First-principles data

HISS predicts that Ni4CuPt2Rh (I4/mmm) (remark: doubtful: it includes the strain energy of another functional's geometry) has an energy of mixing from RhPt2Cu5 and RhPt2Ni5 in the I4/mmm structure of 22.67 meV/atom.